Simulation summary

GGA-PBEsol gives nitrogen in an interstitial position complexed with a missing scandium atom in ScSi (scandium monosilicide) [Cmcm, orthorhombic] (remark: not checked against measurements; probably only metastable against splitting into two defects) a formation energy relative to that of N's most stable site (extreme Sc-rich limit, where a native defect costs no energy) of 5.31 eV, a formation energy relative to that of N's most stable site (extreme Si-rich limit, where a native defect costs no energy) of 1.20 eV and a formation energy relative to that of N's most stable site (chemical potentials midway between their two extremes) of 2.90 eV. GGA-PBEsol gives nitrogen in an interstitial position complexed with a missing titanium atom in Ti<sub>5</sub>Si<sub>3</sub> (pentatitanium trisilicide) [P6<sub>3</sub>/mcm, hexagonal] (vacancy on the 6g Ti site, in a hole beside the vacant site) (remark: not checked against measurements; a lower pair with a displaced host atom isn't counted; probably only metastable against splitting into two defects) a formation energy relative to that of N's most stable site (extreme Ti-rich limit, where a native defect costs no energy) of 4.55 eV, a formation energy relative to that of N's most stable site (extreme Si-rich limit, where a native defect costs no energy) of 3.13 eV and a formation energy relative to that of N's most stable site (chemical potentials midway between their two extremes) of 3.84 eV.